Simulation summary

1. near-surface diffusion of atomic F into the Mo(110) slab, 1.8 F atoms/nm², from its most stable site on the surface to that 2.15 to 4.3 Å deep: RPBE + harmonic transition-state theory on rescaled rev-vdW-DF2 geometries and vibrations (remark: not checked against measurements) base-10 logarithm of the rate constant in s⁻¹ at 200 °C -54.4, base-10 logarithm of the rate constant in s⁻¹ at 300 °C -42.8, base-10 logarithm of the rate constant in s⁻¹ at 400 °C -34.6
2. fluorite calcium fluoride, N(F): DD-RSH-CAM shortest N–Ca bond length, q = -2 2.18 Å, N displacement from the ideal lattice site, charge state -2 0.00 Å
3. NH3 adsorbed on bare wurtzite ZnO(10-10), coverage 0.75 per nm², intact: r2SCAN+rVV10 net QTAIM charge of the adsorbate 0.12 e, vacuum level shift upon adsorption -0.67 eV
4. a-SiO₂ with a surface OH coverage of 4.1 per nm², reaction O-H* + HfI4 → O-HfI3* + HI at a full inhibitor layer of acetic acid (bound by AcOH + OH* → C2H3O2* + H2O; 3.4 per nm²), less one molecule per cell,, lateral cell area: 1.45 nm²: optB88-vdW//r2SCAN+rVV10 (remark: not checked against measurements; one patch of a glass that a learned potential made; the separated products may be too high; the slab has a lower form) energy of the separated products relative to the separated reactants -0.99 eV
5. bare Ru(0001), etch step HF(g) → F (on 3 Ru) + H (on 3 Ru) (HF breaking its H-F bond), 1.01 nm² cell: r2SCAN+rVV10 QTAIM charge of the reacting F atom in the transition state -0.65 e, QTAIM charge of the reacting H atom in the transition state 0.19 e
6. trigonal LN, Cr(Li): DD-RSH-CAM (remark: a further charge may be stable; this method missed its lab check) upper limit of the stable charge-state range 4 e, lowest value of q among the stable charge states 0.00 e
7. low-density a-InGaZnO₄ (ρ = 4.75 g/cm³), In atom (bonded to 5 O; 3.92 Å from the defect) at an O vacancy holding two H (charge +2; as one H on metal and a hydroxyl; the missing O was bonded to 2 In and 1 Ga; nearest metals Ga at 1.7 Å, In at 2.0 Å, In at 2.4 Å, Ga at 3.3 Å and Zn at 3.8 Å): r²SCAN (remark: not checked against measurements; a learned potential made the glass; without the cell's charged background, about 0.2 eV higher per unit of positive charge; with the core hole its sign may differ) In 1s BE shift (initial state only) vs. mean In BE of the defect-free film -0.01 eV, In 1s binding energy shift in the initial-state approximation, relative to the same atom without the defect -0.01 eV
8. P42/nmc tetragonal HfO₂ containing 6.25% aluminum and 6.25% vanadium on the metal sites, zero stress, one Hf₂₈Al₂V₂O₆₄ special quasirandom structure (SQS): r2SCAN+rVV10 (remark: the tetragonal cell is distorted, and is tetragonal only on average) average QTAIM atomic charge of Al 2.59 e, average QTAIM atomic charge of Hf 2.74 e, average QTAIM atomic charge of V 2.32 e, average QTAIM atomic charge of O -1.35 e
9. dissociation of adsorbed O₃ into adsorbed O₂ and O on O-precovered Ir(111) (5.8 O atoms per nm²), simulation cell of 1.03 nm² in the surface plane: optB88-vdW//rev-vdW-DF2 (remark: the same calculation in rev-vdW-DF2 missed its lab check on clean surfaces' barriers; no saddle was found on the path) energy at the proposed path's maximum minus that of the non-interacting adsorbed products 1.75 eV, E_a,app along the proposed path (gas-phase reactant as reference) -2.53 eV
10. gas-phase reaction TaCl4(NHiPr) → TaCl4(NH2) + propene: ωB97M(2)//PBE0-D3(BJ) (remark: not checked against measurements) single-step enthalpy barrier at 298 K 229.5 kJ/mol
11. indium-doped wurtzite AlN (33.3% of cation sites), single-domain (0001) epitaxial film, -3% biaxial strain, alloy modeled by one Al₃₂In₁₆N₄₈ SQS: r²SCAN (remark: not checked against measurements) e33 0.81 C/m2, e31 -0.76 C/m2, e15 -0.57 C/m2, thin-film piezoelectric stress constant e31,f (clamped) -0.99 C/m2
12. dissociation of gaseous Zr(NH₂)₂ into Zr(NH₂) and NH₂: ωB97M-V//ωB97X-D3(BJ) (remark: not checked against measurements; a ground state's spin is unsure; spin-contaminated) D_0 4.24 eV
13. interstitial H in a stack of monoclinic HfO2(001) between TaN(001) electrodes, 3.3 Å inside the electrode from interface 1, 7.5×10¹³ per cm²: LAK (remark: one site in one model; unstable Bader basins) Q_Bader(H) -0.57 e
14. bare W(110) surface, Mo(CO)6 adsorbed on a full inhibitor layer of iodoethane (bound by EtI → C2H4* + I* + ½ H2; 2.7 per nm²), less one molecule per cell,, lateral cell area: 1.48 nm²: rev-vdW-DF2//r2SCAN+rVV10 (remark: not checked against measurements; the reference layer relaxed to a lower form) adsorption energy for molecular (undissociated) adsorption, negative if favourable -0.49 eV
15. the reaction Si3H8* → SiH3SiHSiH3* + H* on Si-terminated tetragonal MoSi2(112): RPBE//rev-vdW-DF2 (remark: not checked against measurements) energy of reaction with all species adsorbed separately -1.22 eV
16. Si-Si bond hydrolysis (Si cluster model: Si(SiH₃)₂(OH)-SiH₃, assisting base: ethylenediamine, solvent: water), 3 added explicit waters, c(etchant) = 1 mol/L, along the associative path: ωB97M-V/SMD//B3LYP-D4 (remark: this method missed its lab check) E_elec(RC) rel. to isolated reactants -58.4 kJ/mol, relative electronic energy of TS1 (Si–O formation and H transfer, separated reactants set to zero) -15.1 kJ/mol, ΔE_el (separated reactants → INT1 adduct) -38.0 kJ/mol, electronic energy of the second transition state relative to the separated reactants (Si-Si breaks and H transfer) -14.7 kJ/mol, electronic energy of the post-cleavage intermediate Int2 (new ligand on the central atom) relative to the separated-reactant asymptote -40.6 kJ/mol, electronic energy of the hydrogen-transfer transition state (TS3) referenced to the infinitely separated reactants -19.3 kJ/mol